DFT results

Crystal & Case & Method & Remark & ²⁷Al isotropic hyperfine coupling constant [MHz] & ²⁷Al dipolar hyperfine coupling b (A∥ = a_iso + 2b) [MHz] \\
\hline
wurtzite AlN & S–Ti defect pair (S_N–Ti_Al), charge +1, spin 1/2, about Cs symmetry, nucleus: Al with 3 N at 1.85 to 1.86 Å and 1 S at 2.21 Å, 3.79 Å from the atom with the most spin, mean of 2 alike & DD-PBE0 on HSE06 geometries & the isotropic part lacks core polarization & 9.04 & 1.27 \\